| compound | symmetry | functional | result |
|---|---|---|---|
| Gd7AlNbV7O32 | Cm | HSE06 | density 5.40 g/cm³; energy above competing phases 70 meV/atom |
| LiInO2 | R-3m | r2SCAN+rVV10 | density 5.93 g/cm³; cohesive energy 4.47 eV/atom |
| Cu3MgCdIn3Si4S16 | P-4 | r²SCAN | density 3.44 g/cm³; energy above competing phases 11 meV/atom; cohesive energy 3.91 eV/atom |
| Sc4Hf3ZrFe16 | R3m | r²SCAN | density 8.08 g/cm³; energy above competing phases 1 meV/atom; cohesive energy 5.03 eV/atom; states at Fermi level 0.35 per eV per atom |
| Pb2CrO4 | P42/mbc | r²SCAN | density 8.10 g/cm³; energy above competing phases 71 meV/atom; cohesive energy 4.55 eV/atom |
| AuTlSb | Pna21 | r2SCAN+rVV10 | density 11.05 g/cm³; energy above competing phases -23 meV/atom; cohesive energy 3.08 eV/atom; states at Fermi level 0.18 per eV per atom |
| AgCuReCl6 | R-3 | r2SCAN+rVV10 | density 4.80 g/cm³; energy above competing phases 22 meV/atom; cohesive energy 3.38 eV/atom |
| Li5BiTe | P63/mmc | r2SCAN+D4 | density 4.03 g/cm³ |